Computed values

orthorhombic In6PAs5 (space group C222), +2% isotropic strain within the (100) plane by HSE06 -> calculated electronic band gap 0.3 eV
hexagonal AlNiHf (space group P-62m), -2.4% [1-100] uniaxial strain by PBEsol -> cell volume per atom 15 Å³ per atom
hexagonal Cu6SbSn (space group P-6m2) by LDA (remark: doubtful: it includes the strain energy of another functional's geometry) -> formation energy 0.0 eV/atom
tetragonal ordered Ga0.6Al0.4As0.4Sb0.6 (space group I-4m2) by PBEsol -> Hill-averaged shear modulus GH 33.37 GPa, isotropic Young's modulus in the Voigt–Reuss–Hill (VRH) scheme 84.07 GPa, C11 109.5 GPa, C12 23.42 GPa, C13 42.68 GPa
tetragonal ScLaCd6 (space group P4/mmm) by r2SCAN -> length of lattice vector a 5.024 Å, length of lattice vector c 7.284 Å, crystallographic density Dx 7.752 g/cm³, average distance from each atom to its closest neighbor 3.059 Å, shortest center-to-vertex distance in the La coordination polyhedron 3.198 Å, distance from La to its farthest first-shell neighbor 3.642 Å
trigonal Ti3CrC2N2 (space group P3m1) by RPA@r²SCAN -> formation energy -0.7 eV/atom
tetragonal Cu2Pt9Cr (space group P4/mmm) by MACE-MPA-0 (machine-learned potential) (remark: without LO-TO splitting) -> highest phonon wavenumber at q = 0 (without LO–TO splitting) 203 cm-1
AgInOS (space group P21/c) by PBEsol -> average of the 3 shortest interatomic distances from the In site 2.206 Å
rhombohedral TaSnTiS6 (space group R3), -0.8% isotropic strain within the (0001) plane by HSE06+D3(BJ) -> calculated electronic band gap 0.0 eV
monoclinic C5FeO5 (space group C2/c) by r²SCAN+D3(BJ) -> conduction-band effective mass 3.87 m₀
Zr3Cr2C2N3 (space group I4mm) by PET-OMat-S (machine-learned potential) -> bulk modulus 211 GPa
rhombohedral PdGeF6 (space group R-3m) by PBEsol (remark: doubtful: the cell is unstable against strain in DFT) -> C11 10.42 GPa, C12 4.74 GPa, C13 20.33 GPa, C33 148.8 GPa, C44 16.03 GPa
tetragonal Ru4Ti3 (space group I4/mmm), lattice parameters set to Ti3Cu4 values by PBEsol+SOC -> N(E) within ~0.2 eV of EF 0.972 states/eV per atom
monoclinic MoNb2HfC4 (space group C2/m) by r2SCAN -> N(E) within ~0.2 eV of EF 0.410 states/eV per atom
monoclinic Hf3SSe3Te2 (space group Cm), +1.6% isotropic strain within the (100) plane by r²SCAN+D3(BJ) -> length of lattice vector a 14.11 Å, b 3.866 Å, length of lattice vector c 9.462 Å, crystallographic density Dx 7.195 g/cm³, average distance from each atom to its closest neighbor 2.663 Å, shortest center-to-vertex distance in the S coordination polyhedron 2.515 Å
Pd3WSe5 (space group R3) by PBEsol -> formation energy -0.1 eV/atom
rhombohedral ordered In0.8Ga0.2As0.8Sb0.2 (space group R3m) by HSE06 -> calculated direct gap Eg,dir 0.313 eV
tetragonal NbK2Br4I2 (space group I4/mmm) by PET-OMat-S (machine-learned potential) -> lowest optical-branch frequency at the BZ center (negative for an imaginary mode) -38.95 cm-1
cubic GaCoFeV (space group F-43m), +0.8% [001] uniaxial strain by PBEsol+DMFT -> largest persistent d-electron local moment in the paramagnet 0.544 μB, maximum instantaneous local moment of a d shell 1.778 μB, quasiparticle mass enhancement factor m*/mb 1.765
HfSn3O8 (space group P2), at 6 GPa by HSE06@PBE -> calculated electronic band gap 4.4 eV
monoclinic AuIrS4 (space group P2/m), (001) in-plane biaxial strain of +2.25%, no out-of-plane cell relaxation by TASK -> conduction-band effective mass 0.54 m₀
Rb2GeClBr5 (space group I4mm) by r2SCAN -> cell volume per atom 32 Å³ per atom
monoclinic RhLi5O4 (space group C2/m) by LDA -> magnetization M 0.2 Bohr magnetons per atom
CH6F6N3As (space group R-3m), at 4.5 GPa by HSE06+D3(BJ) (remark: without LO-TO splitting) -> highest phonon wavenumber at q = 0 (without LO–TO splitting) 3760 cm-1
trigonal Mn4WV (space group P-3m1) by PBEsol -> cell volume per atom 12 Å³ per atom
tetragonal Zn3AuPdNi (space group I4/mmm), -1.5% isotropic strain within the (110) plane by r2SCAN -> length of lattice vector a 3.978 Å, length of lattice vector c 20.61 Å, crystallographic density Dx 11.37 g/cm³, average distance from each atom to its closest neighbor 2.583 Å, shortest center-to-vertex distance in the Zn coordination polyhedron 2.479 Å, distance from Zn to its farthest first-shell neighbor 2.960 Å
rhombohedral SnTaSi4CGe5 (space group R3) by mTASK -> N(E) within ~0.4 eV of EF 0.316 states/eV per atom
monoclinic Ba2CPNIBr (space group Pm) by r2SCAN (remark: doubtful) -> mh* (harmonic average over directions) 2.038 m₀
trigonal ordered W0.75Mo0.25Se0.5Te1.5 (space group P3m1) by HSE06 -> calculated direct gap Eg,dir 0.654 eV
cubic YB6 (space group Pm-3m), +1% [111] uniaxial strain by r2SCAN -> cell volume per atom 10 Å³ per atom
orthorhombic Sc2O3 (space group Pbca), (100) in-plane biaxial strain of +3.6%, no out-of-plane cell relaxation by PBEsol -> calculated direct gap Eg,dir 3.878 eV; vs experiment: unstrained Sc2O3 (bixbyite, Ia-3): band gap = 6.3 eV
tetragonal Ir4Ru3 (space group I4/mmm), lattice parameters set to Ni3Ir4 values by PBEsol -> N(E) within ~0.2 eV of EF 0.852 states/eV per atom